Computed values

We ran r2SCAN+rVV10 on a rearranged form of α-cristobalite SiO2(101) with NH2, after adsorbing 4.9 HCl per nm² (1.63 nm² cell) (remark: the surface is metastable, as it has a lower form) and found that its number of back bonds broken in the simulation cell is 0.